Relaxed structures from a DFT study of Pd at the coincidence interface of Cu(111) with Al-terminated α-Al2O3(0001)

They can include metastable forms and reference structures, such as a clean host or a free molecule. Learned potentials proposed many of the starting structures, and made any amorphous part.

A periodic cell (Al32Cu94O48Pd), relaxed in r2SCAN with the first 29 atoms held:
175
Lattice="8.8491 2.1896 0 -6.3208 6.5688 0 0 0 25.072" pbc="T T T"
O 0.329 1.472 20.946
O -5.209 5.547 20.946
O 1.09 8.306 20.946
O -2.054 2.278 20.986
O 4.766 2.576 20.965
O 2.378 3.343 20.965
O -0.176 3.919 20.971
O -2.837 4.761 20.971
O 4.236 5.027 20.965
O 1.584 5.838 20.986
O -0.777 6.645 20.971
O -3.319 7.209 20.986
Al 1.89 1.812 21.514
Al 6.335 2.918 21.514
Al -1.263 5.108 21.515
Al 3.155 6.215 21.514
Cu -2.489 2.88 23.58
Cu 0.013 2.957 23.582
Cu -3.765 5.079 23.582
Cu 1.279 5.161 23.58
Cu -2.58 7.284 23.58
Cu -0.038 7.289 23.582
Cu 2.517 2.939 23.73
Cu 5.046 2.898 23.73
Cu 3.817 5.109 23.73
Cu 1.235 0.764 23.788
Cu 7.571 2.875 23.788
Cu 2.574 7.307 23.788
Cu -1.263 5.108 23.91
Cu -1.231 2.228 0.642
Cu -3.757 6.558 0.645
Cu 1.254 6.58 0.648
Cu 0.018 0.012 0.728
Cu 1.267 2.219 0.685
Cu 3.795 2.197 0.66
Cu 6.332 2.179 0.687
Cu -2.541 4.355 0.688
Cu 0.066 4.385 0.68
Cu 2.55 4.408 0.659
Cu 5.09 4.381 0.656
Cu -1.262 6.625 0.68
Cu 3.836 6.588 0.683
Cu 0.034 1.487 2.739
Cu 2.556 1.475 2.714
Cu 5.082 1.49 2.739
Cu -1.228 3.676 2.718
Cu 1.31 3.673 2.737
Cu 3.826 3.672 2.717
Cu 6.363 3.669 2.712
Cu 5.083 5.849 2.741
Cu -5.019 5.858 2.74
Cu -2.493 5.855 2.719
Cu 0.026 5.86 2.719
Cu 2.559 5.869 2.713
Cu 1.292 8.046 2.741
Cu 1.313 0.764 4.796
Cu -2.478 2.95 4.783
Cu 0.043 2.957 4.782
Cu 2.578 2.956 4.786
Cu 5.101 2.956 4.785
Cu 7.633 2.956 4.794
Cu -3.746 5.144 4.788
Cu -1.22 5.144 4.789
Cu 1.311 5.149 4.783
Cu 3.836 5.143 4.79
Cu -2.489 7.33 4.784
Cu 0.045 7.329 4.785
Cu 2.573 7.332 4.799
Cu 1.318 2.241 6.839
Cu 3.837 2.235 6.846
Cu 6.383 2.232 6.835
Cu -2.475 4.425 6.84
Cu 0.054 4.424 6.836
Cu 5.12 4.412 6.844
Cu -1.205 6.617 6.84
Cu 0.065 0.05 6.855
Cu -1.205 2.237 6.864
Cu 2.592 4.439 6.851
Cu -3.735 6.614 6.868
Cu 1.325 6.613 6.868
Cu 3.85 6.618 6.854
Cu 0.083 1.511 8.919
Cu 2.567 1.513 8.932
Cu 5.105 1.532 8.867
Cu -1.22 3.721 8.908
Cu 1.346 3.731 8.87
Cu 3.858 3.703 8.897
Cu 6.414 3.685 8.933
Cu 5.13 5.847 8.873
Cu -4.992 5.892 8.935
Cu -2.431 5.903 8.901
Cu 0.073 5.868 8.899
Cu 1.366 8.1 8.897
Cu 2.611 5.916 8.972
Cu 0.131 3.043 10.844
Cu -3.669 5.055 10.817
Cu 0.07 7.414 10.789
Cu 2.558 3.029 10.939
Cu 5.158 3.009 10.96
Cu 3.912 5.166 11.005
Cu 1.291 0.778 11.094
Cu -2.422 2.965 11.063
Cu 7.695 2.976 11.059
Cu -1.134 5.166 11.072
Cu 1.366 5.19 11.071
Cu 2.618 7.386 11.141
Pd -2.45 7.382 11.182
Cu -0.796 2.454 12.852
Cu 3.802 3.608 12.859
Cu -3.894 5.987 12.87
Cu 0.787 6.799 12.852
Al 1.255 4.346 13.641
Al 5.665 5.474 13.639
Al 2.512 8.746 13.647
Al -1.901 7.639 13.65
O 0.75 2.838 14.308
O 5.19 3.96 14.342
O -4.246 4.47 14.308
O 2.803 4.691 14.343
O -0.335 7.971 14.31
O -1.077 1.154 14.364
O 3.362 2.257 14.362
O -1.634 3.602 14.354
O 0.197 5.527 14.353
O -2.403 6.144 14.37
O -4.806 6.895 14.394
O 2.038 7.243 14.373
Al 1.883 1.828 15.3
Al 6.3 2.894 15.289
Al -1.277 5.096 15.298
Al 3.161 6.187 15.294
Al -0.647 2.543 15.631
Al 3.784 3.637 15.63
Al -3.798 5.834 15.64
Al 0.624 6.92 15.63
O 0.51 1.484 16.55
O 7.292 1.886 16.545
O 4.937 2.567 16.544
O 2.278 3.182 16.545
O -0.291 4.077 16.545
O 6.7 4.267 16.546
O 4.14 5.173 16.54
O 1.781 5.852 16.548
O -0.878 6.46 16.548
O 3.55 7.551 16.55
O 2.869 0.801 16.557
O -2.649 4.758 16.551
Al 1.256 4.373 17.463
Al 5.683 5.464 17.464
Al -1.903 7.655 17.465
Al 2.522 8.751 17.454
Al 1.893 1.82 17.908
Al 6.316 2.913 17.904
Al -1.269 5.102 17.909
Al 3.156 6.197 17.905
O -0.98 1.034 18.757
O 3.447 2.127 18.769
O 0.85 3.014 18.761
O -1.78 3.605 18.768
O 5.276 4.106 18.767
O -4.137 4.316 18.761
O 2.646 4.7 18.766
O 0.285 5.409 18.768
O -2.307 6.297 18.769
O -4.936 6.889 18.759
O 2.113 7.388 18.758
O -0.515 7.983 18.759
Al -0.636 2.552 19.801
Al 3.791 3.647 19.81
Al -3.792 5.838 19.801
Al 0.633 6.929 19.801
Al 4.431 1.099 20.039
Al 1.265 4.369 20.039
Al 5.681 5.475 20.039
Al 2.528 8.757 20.023

A periodic cell (Al32Cu94O48Pd), relaxed in r2SCAN with the first 29 atoms held:
175
Lattice="8.8491 2.1896 0 -6.3208 6.5688 0 0 0 25.072" pbc="T T T"
O 0.329 1.472 20.946
O -5.209 5.547 20.946
O 1.09 8.306 20.946
O -2.054 2.278 20.986
O 4.766 2.576 20.965
O 2.378 3.343 20.965
O -0.176 3.919 20.971
O -2.837 4.761 20.971
O 4.236 5.027 20.965
O 1.584 5.838 20.986
O -0.777 6.645 20.971
O -3.319 7.209 20.986
Al 1.89 1.812 21.514
Al 6.335 2.918 21.514
Al -1.263 5.108 21.515
Al 3.155 6.215 21.514
Cu -2.489 2.88 23.58
Cu 0.013 2.957 23.582
Cu -3.765 5.079 23.582
Cu 1.279 5.161 23.58
Cu -2.58 7.284 23.58
Cu -0.038 7.289 23.582
Cu 2.517 2.939 23.73
Cu 5.046 2.898 23.73
Cu 3.817 5.109 23.73
Cu 1.235 0.764 23.788
Cu 7.571 2.875 23.788
Cu 2.574 7.307 23.788
Cu -1.263 5.108 23.91
Cu -1.276 2.218 0.646
Cu -3.801 6.546 0.649
Cu 1.21 6.571 0.643
Cu 1.222 2.211 0.684
Cu 3.753 2.186 0.66
Cu 6.291 2.17 0.685
Cu 8.826 2.192 0.729
Cu -2.582 4.346 0.679
Cu 0.023 4.373 0.689
Cu 2.506 4.399 0.656
Cu 5.045 4.369 0.661
Cu -1.307 6.616 0.681
Cu 3.792 6.576 0.689
Cu -0.05 1.468 2.741
Cu 2.472 1.454 2.714
Cu 4.998 1.472 2.739
Cu 6.279 3.65 2.715
Cu -1.311 3.656 2.721
Cu 1.227 3.653 2.741
Cu 3.741 3.652 2.718
Cu -5.102 5.838 2.743
Cu -2.575 5.835 2.72
Cu -0.058 5.842 2.719
Cu 2.474 5.85 2.712
Cu 5.002 5.83 2.739
Cu 1.208 8.028 2.74
Cu 1.188 0.734 4.802
Cu -2.599 2.922 4.785
Cu -0.077 2.926 4.787
Cu 2.453 2.924 4.79
Cu 4.978 2.929 4.785
Cu 7.508 2.927 4.798
Cu -3.867 5.117 4.787
Cu -1.341 5.114 4.793
Cu 1.187 5.123 4.782
Cu 3.713 5.116 4.786
Cu -2.611 7.301 4.787
Cu -0.079 7.301 4.787
Cu 2.447 7.306 4.798
Cu 3.678 2.196 6.847
Cu 6.216 2.196 6.838
Cu -2.638 4.393 6.841
Cu -0.1 4.384 6.84
Cu 2.431 4.399 6.841
Cu 4.959 4.38 6.843
Cu -1.366 6.574 6.847
Cu 3.689 6.586 6.844
Cu -1.365 2.2 6.866
Cu 1.161 2.195 6.854
Cu 8.742 2.2 6.865
Cu -3.897 6.58 6.875
Cu 1.156 6.576 6.87
Cu -0.126 1.465 8.926
Cu 4.908 1.47 8.873
Cu 6.205 3.647 8.93
Cu -1.43 3.683 8.894
Cu 1.171 3.676 8.871
Cu 3.663 3.655 8.89
Cu -0.131 5.806 8.922
Cu 4.932 5.814 8.874
Cu -5.201 5.855 8.923
Cu -2.638 5.866 8.921
Cu 2.41 5.862 8.932
Cu 1.127 8.043 8.916
Cu 2.389 1.471 8.966
Cu -0.106 3.054 10.797
Cu -3.943 5.026 10.83
Cu 4.902 2.896 10.931
Cu -0.231 7.311 10.856
Cu 2.374 2.994 11.008
Cu 3.677 5.113 10.963
Cu 2.345 7.289 11.021
Cu -2.657 2.908 11.093
Cu 7.388 2.908 11.05
Cu -1.455 5.133 11.097
Cu 1.125 5.14 11.07
Cu -2.669 7.33 11.077
Pd 1.054 0.737 11.247
Cu -0.831 2.38 12.83
Cu 3.784 3.658 12.864
Cu -3.684 6.001 12.88
Cu 0.786 6.825 12.853
Al 1.27 4.345 13.646
Al -6.27 6.569 13.632
Al -1.861 7.671 13.643
Al -3.156 3.286 13.653
O 0.775 2.837 14.312
O -1.599 3.605 14.347
O 5.212 3.962 14.347
O -4.207 4.479 14.315
O 2.822 4.7 14.346
O 2.073 7.253 14.346
O -0.303 7.984 14.308
O -1.04 1.143 14.374
O 3.388 2.267 14.351
O 0.229 5.535 14.36
O -2.347 6.168 14.371
O -4.745 6.892 14.392
Al 1.91 1.831 15.297
Al 6.33 2.902 15.293
Al -1.243 5.096 15.302
Al 3.187 6.2 15.287
Al -0.618 2.543 15.624
Al 3.807 3.645 15.634
Al -3.775 5.84 15.644
Al 0.651 6.925 15.627
O 0.535 1.484 16.55
O 7.312 1.888 16.545
O 4.958 2.57 16.543
O 2.301 3.186 16.544
O -0.269 4.077 16.546
O 6.724 4.273 16.545
O -2.625 4.763 16.548
O 4.16 5.179 16.54
O 1.803 5.858 16.544
O -0.854 6.464 16.548
O 3.569 7.558 16.548
O 2.893 0.805 16.558
Al -3.147 3.278 17.463
Al 1.275 4.377 17.462
Al -6.31 6.565 17.454
Al -1.883 7.658 17.465
Al 1.906 1.822 17.908
Al 6.329 2.916 17.905
Al -1.255 5.105 17.91
Al 3.17 6.2 17.903
O -0.969 1.037 18.757
O 3.458 2.13 18.768
O 0.86 3.016 18.761
O -1.77 3.608 18.768
O 5.285 4.108 18.765
O -4.126 4.319 18.759
O 2.656 4.703 18.765
O 0.297 5.411 18.767
O -2.297 6.298 18.769
O -4.926 6.892 18.759
O 2.123 7.39 18.757
O -0.505 7.986 18.761
Al -0.631 2.553 19.8
Al 3.796 3.648 19.81
Al -3.788 5.839 19.801
Al 0.638 6.929 19.801
Al 4.434 1.099 20.04
Al 1.268 4.369 20.038
Al 5.683 5.476 20.039
Al -6.318 6.567 20.023

A periodic cell (Al32Cu94O48Pd), relaxed in r2SCAN with the first 29 atoms held:
175
Lattice="8.8491 2.1896 0 -6.3208 6.5688 0 0 0 25.072" pbc="T T T"
O 0.329 1.472 20.946
O -5.209 5.547 20.946
O 1.09 8.306 20.946
O -2.054 2.278 20.986
O 4.766 2.576 20.965
O 2.378 3.343 20.965
O -0.176 3.919 20.971
O -2.837 4.761 20.971
O 4.236 5.027 20.965
O 1.584 5.838 20.986
O -0.777 6.645 20.971
O -3.319 7.209 20.986
Al 1.89 1.812 21.514
Al 6.335 2.918 21.514
Al -1.263 5.108 21.515
Al 3.155 6.215 21.514
Cu -2.489 2.88 23.58
Cu 0.013 2.957 23.582
Cu -3.765 5.079 23.582
Cu 1.279 5.161 23.58
Cu -2.58 7.284 23.58
Cu -0.038 7.289 23.582
Cu 2.517 2.939 23.73
Cu 5.046 2.898 23.73
Cu 3.817 5.109 23.73
Cu 1.235 0.764 23.788
Cu 7.571 2.875 23.788
Cu 2.574 7.307 23.788
Cu -1.263 5.108 23.91
Cu -1.249 2.212 0.648
Cu -3.775 6.541 0.648
Cu 1.237 6.565 0.648
Cu 1.249 2.205 0.688
Cu 3.779 2.18 0.66
Cu 6.316 2.163 0.687
Cu -2.556 4.34 0.686
Cu 0.048 4.369 0.686
Cu 2.532 4.393 0.66
Cu 5.072 4.366 0.66
Cu -6.319 6.566 0.73
Cu -1.279 6.609 0.686
Cu 3.818 6.572 0.687
Cu 2.523 1.444 2.716
Cu 0.001 1.458 2.745
Cu 5.049 1.462 2.744
Cu -1.26 3.647 2.725
Cu 1.277 3.643 2.744
Cu 3.792 3.641 2.718
Cu 6.33 3.64 2.716
Cu -5.052 5.827 2.744
Cu -2.525 5.824 2.724
Cu -0.007 5.831 2.725
Cu 2.525 5.839 2.716
Cu 5.051 5.819 2.743
Cu 1.258 8.018 2.744
Cu 1.265 0.719 4.802
Cu -2.526 2.909 4.789
Cu -0.006 2.914 4.793
Cu 2.529 2.909 4.79
Cu 5.053 2.914 4.79
Cu 7.582 2.915 4.802
Cu -3.792 5.101 4.793
Cu -1.267 5.101 4.802
Cu 1.26 5.106 4.79
Cu 3.787 5.098 4.79
Cu -2.536 7.286 4.79
Cu -0.004 7.287 4.793
Cu 2.522 7.289 4.802
Cu 1.257 2.18 6.846
Cu 3.774 2.176 6.849
Cu 6.314 2.177 6.846
Cu 2.527 4.38 6.85
Cu 5.059 4.358 6.85
Cu 3.788 6.558 6.845
Cu -1.271 2.183 6.881
Cu -2.535 4.371 6.856
Cu -0.008 4.366 6.856
Cu -3.795 6.557 6.88
Cu -1.268 6.557 6.856
Cu 1.254 6.556 6.88
Cu 2.522 8.747 6.858
Cu 0.005 1.43 8.915
Cu 5.014 1.456 8.876
Cu -1.296 3.649 8.936
Cu 3.786 3.633 8.894
Cu 1.286 3.659 8.876
Cu -5.081 5.819 8.916
Cu -2.509 5.837 8.937
Cu -0.008 5.793 8.935
Cu 5.057 5.788 8.876
Cu 1.263 8.031 8.916
Cu 2.496 1.441 8.956
Cu 6.33 3.614 8.956
Cu 2.53 5.848 8.953
Cu 0.088 2.925 10.82
Cu -3.826 5.002 10.827
Cu -0.072 7.349 10.823
Cu 2.514 2.926 10.97
Cu 5.036 2.882 10.969
Cu 3.809 5.091 10.963
Cu 1.242 0.68 11.091
Cu -2.552 2.852 11.081
Cu 7.618 2.907 11.094
Cu 1.31 5.105 11.082
Cu -2.569 7.322 11.078
Cu 2.502 7.315 11.089
Pd -1.271 5.09 11.278
Cu -0.838 2.474 12.849
Cu 3.791 3.645 12.864
Cu -3.758 6.047 12.851
Cu 0.802 6.794 12.85
Al -3.174 3.301 13.646
Al 1.256 4.355 13.646
Al -6.32 6.567 13.63
Al -1.873 7.664 13.645
O 3.373 2.267 14.344
O 0.756 2.845 14.305
O 5.198 3.973 14.344
O -4.231 4.488 14.306
O 2.808 4.701 14.345
O -0.316 7.986 14.306
O -1.063 1.162 14.36
O -1.627 3.614 14.371
O 0.212 5.539 14.371
O -2.375 6.168 14.37
O -4.78 6.906 14.36
O 2.053 7.253 14.359
Al 1.892 1.834 15.288
Al 6.314 2.907 15.288
Al -1.263 5.107 15.309
Al 3.174 6.2 15.288
Al -0.636 2.551 15.63
Al 3.793 3.647 15.631
Al -3.791 5.842 15.631
Al 0.637 6.929 15.63
O 2.877 0.808 16.547
O 0.521 1.486 16.542
O 7.301 1.894 16.542
O 4.945 2.573 16.539
O 2.286 3.188 16.539
O 6.711 4.274 16.547
O 4.149 5.182 16.539
O 1.792 5.861 16.547
O 3.558 7.562 16.542
O -0.282 4.083 16.551
O -2.641 4.77 16.551
O -0.867 6.469 16.551
Al -3.158 3.282 17.463
Al 1.265 4.38 17.463
Al -6.32 6.567 17.453
Al -1.897 7.661 17.463
Al 1.897 1.824 17.903
Al 6.321 2.918 17.903
Al -1.263 5.108 17.913
Al 3.162 6.202 17.904
O -0.975 1.038 18.756
O 3.451 2.131 18.765
O 0.854 3.017 18.759
O -1.776 3.61 18.768
O 5.279 4.11 18.765
O -4.133 4.32 18.759
O 2.65 4.704 18.765
O 0.291 5.413 18.769
O -2.304 6.301 18.769
O -4.932 6.893 18.756
O 2.117 7.392 18.756
O -0.511 7.987 18.759
Al -0.634 2.553 19.801
Al 3.793 3.648 19.81
Al -3.791 5.84 19.801
Al 0.635 6.931 19.801
Al 4.432 1.1 20.039
Al 1.267 4.369 20.039
Al 5.681 5.476 20.039
Al -6.32 6.568 20.023

A periodic cell (Al32Cu94O48Pd), relaxed in r2SCAN with the first 29 atoms held:
175
Lattice="8.8491 2.1896 0 -6.3208 6.5688 0 0 0 25.072" pbc="T T T"
O 0.329 1.472 20.946
O -5.209 5.547 20.946
O 1.09 8.306 20.946
O -2.054 2.278 20.986
O 4.766 2.576 20.965
O 2.378 3.343 20.965
O -0.176 3.919 20.971
O -2.837 4.761 20.971
O 4.236 5.027 20.965
O 1.584 5.838 20.986
O -0.777 6.645 20.971
O -3.319 7.209 20.986
Al 1.89 1.812 21.514
Al 6.335 2.918 21.514
Al -1.263 5.108 21.515
Al 3.155 6.215 21.514
Cu -2.489 2.88 23.58
Cu 0.013 2.957 23.582
Cu -3.765 5.079 23.582
Cu 1.279 5.161 23.58
Cu -2.58 7.284 23.58
Cu -0.038 7.289 23.582
Cu 2.517 2.939 23.73
Cu 5.046 2.898 23.73
Cu 3.817 5.109 23.73
Cu 1.235 0.764 23.788
Cu 7.571 2.875 23.788
Cu 2.574 7.307 23.788
Cu -1.263 5.108 23.91
Cu -1.259 2.216 0.643
Cu -3.785 6.544 0.645
Cu 1.228 6.567 0.645
Cu 1.24 2.208 0.683
Cu 3.77 2.183 0.657
Cu 6.308 2.166 0.684
Cu 8.842 2.189 0.727
Cu -2.566 4.342 0.679
Cu 0.04 4.372 0.684
Cu 2.524 4.397 0.657
Cu 5.063 4.367 0.658
Cu -1.288 6.613 0.682
Cu 3.809 6.574 0.685
Cu -0.018 1.464 2.736
Cu 2.505 1.45 2.711
Cu 5.033 1.467 2.737
Cu 1.26 3.649 2.737
Cu 3.776 3.647 2.714
Cu 6.314 3.644 2.711
Cu -1.279 3.654 2.717
Cu -5.069 5.833 2.738
Cu -2.543 5.83 2.715
Cu -0.024 5.837 2.72
Cu 2.509 5.845 2.713
Cu 5.034 5.823 2.735
Cu 1.241 8.023 2.74
Cu 1.236 0.729 4.792
Cu -2.552 2.915 4.778
Cu -0.033 2.925 4.779
Cu 2.503 2.92 4.783
Cu 5.031 2.922 4.783
Cu 7.56 2.922 4.795
Cu -3.82 5.105 4.779
Cu -1.295 5.111 4.788
Cu 1.237 5.117 4.784
Cu 3.762 5.104 4.785
Cu -2.562 7.295 4.776
Cu -0.028 7.295 4.787
Cu 2.498 7.298 4.799
Cu 1.206 2.201 6.824
Cu 3.753 2.194 6.828
Cu 6.291 2.189 6.84
Cu -2.57 4.378 6.836
Cu -0.044 4.384 6.837
Cu 2.494 4.39 6.847
Cu 5.026 4.37 6.845
Cu -3.833 6.552 6.843
Cu -1.302 6.573 6.84
Cu 3.752 6.564 6.842
Cu -1.308 2.193 6.863
Cu 8.812 2.189 6.862
Cu 1.225 6.569 6.875
Cu -0.091 1.441 8.925
Cu 5.015 1.47 8.87
Cu -1.339 3.662 8.907
Cu 1.228 3.706 8.876
Cu 3.757 3.676 8.902
Cu -5.142 5.802 8.924
Cu -2.528 5.826 8.907
Cu -0.049 5.81 8.916
Cu 5.019 5.807 8.878
Cu 1.214 8.034 8.932
Pd 2.447 1.453 8.99
Cu 6.283 3.635 8.953
Cu 2.487 5.858 8.957
Cu 0.016 2.987 10.814
Cu -3.819 5.035 10.822
Cu -0.142 7.318 10.846
Cu 4.994 2.89 10.958
Cu 2.453 2.993 11.042
Cu 3.782 5.124 10.984
Cu -2.561 2.897 11.087
Cu 7.552 2.906 11.096
Cu -1.322 5.106 11.09
Cu 1.221 5.141 11.077
Cu -2.585 7.306 11.13
Cu 2.476 7.327 11.087
Cu 1.167 0.708 11.169
Cu -0.822 2.429 12.847
Cu 3.813 3.657 12.878
Cu -3.786 6.032 12.864
Cu 0.81 6.826 12.854
Al -3.17 3.297 13.65
Al 1.27 4.349 13.641
Al -6.311 6.566 13.639
Al -1.87 7.663 13.644
O 0.763 2.842 14.308
O -4.227 4.484 14.313
O -0.313 7.985 14.313
O -1.057 1.155 14.374
O 3.379 2.267 14.351
O -1.616 3.611 14.354
O 5.205 3.972 14.355
O 2.815 4.701 14.354
O 0.218 5.537 14.354
O -2.372 6.164 14.364
O -4.776 6.902 14.38
O 2.059 7.253 14.368
Al 1.898 1.835 15.295
Al 6.318 2.904 15.297
Al -1.257 5.104 15.298
Al 3.178 6.199 15.296
Al -0.631 2.549 15.629
Al 3.797 3.647 15.637
Al -3.785 5.841 15.637
Al 0.64 6.926 15.63
O 0.525 1.487 16.548
O 7.304 1.891 16.548
O 4.949 2.572 16.545
O 2.291 3.187 16.544
O -0.277 4.082 16.546
O 6.715 4.274 16.549
O -2.635 4.766 16.548
O 4.152 5.181 16.545
O 1.794 5.859 16.549
O -0.864 6.466 16.547
O 3.563 7.56 16.549
O 2.883 0.807 16.552
Al -3.154 3.281 17.465
Al 1.267 4.378 17.464
Al -6.317 6.567 17.455
Al -1.892 7.659 17.465
Al 1.9 1.824 17.907
Al 6.323 2.917 17.907
Al -1.261 5.106 17.908
Al 3.165 6.201 17.907
O -0.973 1.038 18.758
O 3.453 2.13 18.768
O 0.856 3.017 18.761
O -1.774 3.61 18.768
O 5.281 4.109 18.767
O -4.13 4.319 18.761
O 2.652 4.704 18.767
O 0.292 5.412 18.768
O -2.302 6.299 18.768
O -4.93 6.893 18.759
O 2.119 7.391 18.759
O -0.509 7.986 18.761
Al -0.633 2.553 19.801
Al 3.794 3.648 19.81
Al -3.789 5.84 19.801
Al 0.635 6.93 19.801
Al 4.433 1.099 20.039
Al 1.267 4.369 20.039
Al 5.682 5.476 20.04
Al -6.319 6.568 20.024

A periodic cell (Al32Cu94O48Pd), relaxed in r2SCAN with the first 29 atoms held:
175
Lattice="8.8491 2.1896 0 -6.3208 6.5688 0 0 0 25.072" pbc="T T T"
O 0.329 1.472 20.946
O -5.209 5.547 20.946
O 1.09 8.306 20.946
O -2.054 2.278 20.986
O 4.766 2.576 20.965
O 2.378 3.343 20.965
O -0.176 3.919 20.971
O -2.837 4.761 20.971
O 4.236 5.027 20.965
O 1.584 5.838 20.986
O -0.777 6.645 20.971
O -3.319 7.209 20.986
Al 1.89 1.812 21.514
Al 6.335 2.918 21.514
Al -1.263 5.108 21.515
Al 3.155 6.215 21.514
Cu -2.489 2.88 23.58
Cu 0.013 2.957 23.582
Cu -3.765 5.079 23.582
Cu 1.279 5.161 23.58
Cu -2.58 7.284 23.58
Cu -0.038 7.289 23.582
Cu 2.517 2.939 23.73
Cu 5.046 2.898 23.73
Cu 3.817 5.109 23.73
Cu 1.235 0.764 23.788
Cu 7.571 2.875 23.788
Cu 2.574 7.307 23.788
Cu -1.263 5.108 23.91
Cu -1.27 2.211 0.646
Cu -3.795 6.539 0.646
Cu 1.217 6.563 0.643
Cu 1.228 2.204 0.684
Cu 3.759 2.179 0.658
Cu 6.297 2.161 0.684
Cu 8.832 2.186 0.728
Cu -2.576 4.338 0.678
Cu 0.028 4.367 0.687
Cu 2.513 4.392 0.657
Cu 5.051 4.363 0.66
Cu -1.301 6.609 0.683
Cu 3.798 6.569 0.688
Cu 2.484 1.443 2.712
Cu -0.04 1.455 2.74
Cu 5.011 1.459 2.74
Cu -1.299 3.644 2.72
Cu 1.239 3.64 2.74
Cu 3.754 3.638 2.718
Cu 6.291 3.636 2.713
Cu -5.09 5.825 2.74
Cu -2.564 5.822 2.717
Cu -0.045 5.829 2.719
Cu 2.488 5.836 2.713
Cu 5.014 5.816 2.738
Cu 1.221 8.014 2.738
Cu 1.205 0.716 4.796
Cu -2.583 2.9 4.784
Cu -0.061 2.908 4.784
Cu 2.472 2.906 4.79
Cu 4.997 2.908 4.788
Cu 7.525 2.907 4.797
Cu -3.85 5.097 4.782
Cu -1.323 5.097 4.788
Cu 1.207 5.103 4.783
Cu 3.733 5.093 4.788
Cu -2.594 7.284 4.781
Cu -0.059 7.283 4.786
Cu 2.467 7.285 4.797
Cu 1.182 2.174 6.845
Cu 3.701 2.172 6.848
Cu 6.242 2.169 6.846
Cu -2.616 4.365 6.83
Cu -0.079 4.362 6.834
Cu 2.456 4.375 6.85
Cu -1.343 6.555 6.837
Cu 3.714 6.555 6.84
Cu -1.342 2.171 6.864
Cu 8.768 2.174 6.86
Cu 4.983 4.348 6.855
Cu -3.875 6.554 6.863
Cu 1.184 6.552 6.87
Cu -0.081 1.422 8.921
Cu 2.41 1.423 8.943
Cu 4.934 1.447 8.874
Cu -1.407 3.65 8.879
Cu 3.694 3.621 8.908
Cu 1.182 3.652 8.865
Cu -5.169 5.814 8.918
Cu -2.604 5.833 8.896
Cu -0.104 5.788 8.907
Cu 2.437 5.838 8.942
Cu 4.96 5.783 8.872
Cu 1.168 8.019 8.927
Cu 6.251 3.614 8.95
Cu -0.119 2.979 10.782
Cu -3.883 5.006 10.821
Cu -0.188 7.291 10.844
Cu 4.982 2.861 10.955
Cu 3.722 5.116 10.964
Cu 1.127 0.654 11.121
Cu -2.631 2.869 11.102
Pd 2.37 2.927 11.098
Cu 7.516 2.882 11.094
Cu -1.406 5.086 11.069
Cu 1.129 5.154 11.059
Cu -2.634 7.259 11.053
Cu 2.421 7.299 11.057
Cu -0.837 2.407 12.844
Cu -3.773 6.044 12.849
Cu 3.9 3.691 12.897
Cu 0.804 6.841 12.854
Al 4.452 1.106 13.638
Al 1.289 4.339 13.63
Al -6.304 6.565 13.64
Al -3.157 3.311 13.656
O 0.77 2.843 14.313
O -4.221 4.492 14.315
O 0.232 5.534 14.343
O -2.361 6.167 14.348
O -0.31 7.99 14.309
O -1.049 1.154 14.377
O 3.391 2.273 14.358
O -1.603 3.614 14.353
O 5.222 3.986 14.371
O 2.827 4.705 14.353
O -4.766 6.906 14.372
O 2.065 7.254 14.366
Al 1.906 1.837 15.294
Al 6.327 2.904 15.303
Al -1.245 5.108 15.29
Al 3.184 6.201 15.296
Al -0.621 2.553 15.629
Al 3.802 3.649 15.644
Al -3.779 5.843 15.631
Al 0.649 6.925 15.626
O 2.889 0.807 16.549
O 0.531 1.487 16.548
O 7.309 1.89 16.547
O 4.955 2.574 16.548
O 2.296 3.188 16.547
O -0.271 4.087 16.545
O -2.628 4.768 16.542
O 4.157 5.184 16.548
O 1.8 5.861 16.549
O -0.858 6.47 16.54
O 3.568 7.563 16.547
O 6.724 4.276 16.552
Al -3.148 3.284 17.464
Al 1.272 4.38 17.465
Al -6.312 6.567 17.455
Al -1.888 7.66 17.463
Al 1.903 1.825 17.906
Al 6.326 2.918 17.909
Al -1.257 5.107 17.905
Al 3.169 6.202 17.907
O -0.97 1.038 18.758
O 3.455 2.13 18.767
O 0.858 3.017 18.761
O -1.771 3.612 18.767
O 5.284 4.111 18.768
O -4.127 4.321 18.76
O 2.654 4.705 18.768
O 0.294 5.413 18.767
O -2.298 6.3 18.766
O -4.927 6.894 18.759
O 2.122 7.392 18.758
O -0.506 7.986 18.761
Al -0.632 2.554 19.801
Al 3.795 3.648 19.811
Al -3.788 5.841 19.801
Al 0.637 6.93 19.801
Al 4.433 1.1 20.039
Al 1.267 4.37 20.039
Al 5.682 5.476 20.04
Al -6.319 6.568 20.024
